[DFT (LDA)] Ni2TlS2 (101) surface [No. 139], film thickness 10.7 Å (remark: doubtful: it includes the strain energy of another functional's geometry): E_surf = 0.6 J/m^2
[DFT-PBE] YScAl2N4 (11-20) surface [No. 166], film thickness 4.7 Å (remark: doubtful: it includes the strain energy of another functional's geometry): E_surf = 2.4 J/m^2
[PET-OMAD-S (machine-learned potential)] cubic boron arsenide (110) surface [No. 216], film thickness 11.8 Å: E_surf = 1.6 J/m^2
[MACE-MPA-0 (machine-learned potential)] TiSiC2 (11-20) surface [No. 156], film thickness 6.4 Å: E_surf = 1.9 J/m^2